Calculated properties

vdW-DF3-opt2 gives AlIn5P6 in P-31m (remark: doubtful: the cell and its end members may not have kept one structure) an energy of mixing from AlP and InP in the P63/mmc structure of 29.05 meV/atom.